Hg2AlBi5 [Cm]
functional: BEEF-vdW
electronic density of states near the Fermi level (within about 0.2 eV): 0.424 states/eV per atom

In₄AgCuAu₂Te₈ [Amm2], biaxial ε∥ = +2%, (001) plane
functional: HSE06
theoretical smallest direct gap: 0.234 eV

CsAs₄N₃O₆ [P6/mmm], shear strain of +5.4% between the [11̄00] and [112̄0] directions
functional: GAM
remark: doubtful
hole effective mass (harmonic mean over directions): 3.007 mₑ

Au₂Pt₉Cr [P4/mmm]
functional: MS1
electronic density of states near the Fermi level (within about 0.4 eV): 0.994 states/eV per atom
spin polarization near the Fermi level: 10.64 %
largest single-site spin moment (m_max): 2.685 μ_B